According to r2SCAN, double perovskite Ba2TmRuO6 has an energy separation to the next valence band of the same spin of 0.28 eV. According to r2SCAN, CaCu2Au10 [Fmmm] has an unscreened plasma frequency of 5.37 eV, a root-mean-square Fermi velocity of 8.70 ×10⁵ m/s, a bulk resistivity × electron mean free path of 15.9 ×10⁻¹⁶ Ω m², a lowest Drude plasma frequency of 5.21 eV, a ħω_p (max) of 5.60 eV and a resistivity scaling figure of merit ρλ for the best axis of 15.3 ×10⁻¹⁶ Ω m². According to r2SCAN, Cr5B6 [Cmmm] has a maximum ρλ over the transport axes of 22.9 ×10⁻¹⁶ Ω m². According to r2SCAN, SrHfTeO6 [P-31c] has an O 2p electron count per atom (filled states) of 5.0 and a barycentre of the filled part of the O 2p band referenced to the valence band edge Ev of -1.82 eV.